First-principles data

At the PET-MAD-S 1.6 (machine-learned potential) level, forsterite (Mg2SiO4) [Pnma] (+1.5% uniaxial strain along [100], other dimensions held) shows an energy relative to the unstrained cell of 1.411 meV/atom and a uniaxial stress, positive in tension of 2.871 GPa.